DFT results

Calculations on KBaBi (F-43m) with r²SCAN-L yield an average electron effective mass of 0.21 mₑ. With GGA-PBEsol, we obtain for RbMgAuS2 (Cmme) (remark: doubtful) an average electron effective mass of 0.39 mₑ. With r²SCAN, we obtain for ordered Sn0.5Si0.5O2 (Pnc2) an average electron effective mass of 0.30 mₑ. With HSE12, we obtain for RbSnP (R3m) (remark: doubtful) an average electron effective mass of 0.34 mₑ. Calculations on Li2TlAlSe2S2 (C2) with r²SCAN yield an average electron effective mass of 0.24 mₑ. Calculations on KSbTe2 (R-3m) with MVS yield an average electron effective mass of 0.22 mₑ. With r²SCAN, we obtain for Al5Sb3As2 (Cm) (remark: doubtful) an average electron effective mass of 0.38 mₑ. Calculations on ordered K1.5Rb0.5LiBi (Pm) with r²SCAN yield an average electron effective mass of 0.14 mₑ. With TASK, we obtain for TlNaCu2Se2 (P-3m1) an average electron effective mass of 0.49 mₑ. Calculations on Li2TiF6 (Fm-3m) with DFT-LDA (remark: doubtful) yield an average electron effective mass of 5.06 mₑ. With rVV10, we obtain for PbBi2S4 (R-3m) an average electron effective mass of 0.21 mₑ. Calculations on VIrSi (F-43m) with HSE yield an average electron effective mass of 0.42 mₑ. Calculations on ordered K0.5Rb1.5BrClF2 (Amm2) with SG4 yield an average electron effective mass of 1.31 mₑ. Calculations on GaAl4Sb5 (I-4m2) with WC yield an average electron effective mass of 0.10 mₑ. Calculations on ordered Cs0.5Rb1.5Te (P-4m2) with GGA-PBEsol yield an average electron effective mass of 0.30 mₑ. With GGA-PBEsol, we obtain for Rb2LuSbTe4 (P2/m) (remark: doubtful) an average electron effective mass of 0.19 mₑ.